First-principles data

r²SCAN+rVV10 predicts that Mg5CrSi6O18 (Imm2) (near configuration) (remark: doubtful: it includes the strain energy of another functional's geometry) has an energy of the pair relative to the two isolated defects of 0.006 eV.
BLYP predicts that a neutral selenium self-interstitial (Se_i) in YZrPSe (R3m) (28-site supercell) has a N(E) within ~0.4 eV of E_F of 0.368 states/eV per atom.